Simulation summary

Substitutional gadolinium on the zirconium site in ordered PbZr0.5Ti0.5O3 (No. 160) was studied in DD-RSH-CAM (remark: this charge state isn't settled), where its closest gadolinium–oxygen distance, charge state +3 equals 2.22 Å, its Gd dopant offset from the lattice site at q = +3 equals 0.16 Å, its closest gadolinium–oxygen distance, charge state +2 equals 2.12 Å, its Gd dopant offset from the lattice site at q = +2 equals 0.37 Å, its closest gadolinium–oxygen distance, charge state -1 equals 2.15 Å and its Gd dopant offset from the lattice site at q = -1 equals 0.19 Å.